formula; space group; system; functional; mass density [g/cm3]; avg. NN distance r_NN [Å]; lattice parameter a [Å]; lattice parameter c [Å]; shortest interatomic distance involving Pb [Å]
Pb2ZrNbO6; P4/mmm, tetragonal; starting symmetry: Pmmm; r²SCAN; 8.295; 2.210; 4.111; 8.227; 2.906